Computed values

r²SCAN gives TaPdNi₂Ge₂ (P4mm) (remark: without LO-TO splitting) a maximum zone-center phonon frequency (no LO-TO splitting) of 283 cm⁻¹.